Computed values

DFT (LDA) gives pyrargyrite Ag3SbS3 [R3c, rhombohedral] (ε_biax = +2.4% in the (0001) plane) a lattice constant a of 10.69 Å, a lattice constant c of 8.697 Å, a density of 6.268 g/cm³, a mean distance to the nearest neighbour of 2.411 Å, a shortest distance from Ag to its first shell of neighbours of 2.396 Å and a longest distance from Ag to its first shell of neighbours of 2.617 Å. Experiment gives unstrained Ag3SbS3 (pyrargyrite, R3c) a = 11.052, c = 8.718 Å (299 K, X-ray diffraction) and a density of 5.8 g/cm³ (specific gravity).